DFT results

With r2SCAN, we obtain for Li2Mg3Ge2Se8 (Pc) a computed band-gap energy of 2.21 eV.
Calculations on 2H-cuprous chromite with r2SCAN+U yield a volumetric mass density of 5.60 g/cm^3 and a ΔE vs. competing phases of -59 meV atom⁻¹.
Experiment gives ZnB2O4 (phase not stated) a density of 4.2 g/cm³ (single crystal). With r2SCAN, we obtain for zinc metaborate (ZnB2O4) (R-3) a volumetric mass density of 4.25 g/cm^3, a ΔE vs. competing phases of 85 meV atom⁻¹ and an E_coh per atom of 5.87 eV per atom.
With r2SCAN, we obtain for InMnPd4 (P2/m) a ΔHf of -0.49 eV per atom.